First-principles data

SnS-type SnTe monolayer, armchair-direction strain of -2%, laterally clamped, geometry optimization from a polar state; r²SCAN (remark: not checked against measurements); armchair 2D stress σ_ac (positive = tensile): -0.40 N/m; in-plane 2D stress along zigzag (negative if compressive): -0.34 N/m
SnS-type SnSe monolayer, with +2% strain applied along zigzag at constant armchair lattice parameter, initialized polar and then relaxed; LDA (remark: not checked against measurements; the polar form is unstable; another form is lower than the polar one); armchair 2D stress σ_ac (positive = tensile): 0.56 N/m; in-plane 2D stress along zigzag (negative if compressive): 1.05 N/m
single-layer SnS with the SnS structure, subjected to -2% biaxial strain, after structural optimization of a polar input geometry; r²SCAN+rVV10 (remark: not checked against measurements); armchair 2D stress σ_ac (positive = tensile): -0.65 N/m; in-plane 2D stress along zigzag (negative if compressive): -1.21 N/m
SnS-type GeS monolayer, subjected to +4% biaxial strain, after structural optimization of a polar input geometry; PBEsol (remark: not checked against measurements); armchair 2D stress σ_ac (positive = tensile): 1.52 N/m; in-plane 2D stress along zigzag (negative if compressive): 2.57 N/m